Calculated properties

HfGaAl in P4/nmm by PET-MAD-S 1.6 (machine-learned potential) => bulk modulus B_0 115 GPa
AsSeCl in No. 11 by MACE-MPA-0+D3(BJ) (machine-learned potential) => bulk modulus B_0 21 GPa
La7Ac in No. 225 by MACE-MPA-0 (machine-learned potential) => bulk modulus B_0 23 GPa
ordered Mg0.5Zn0.5Te0.125S0.125Se0.75 in No. 8 by SevenNet-0 (machine-learned potential) => bulk modulus B_0 49 GPa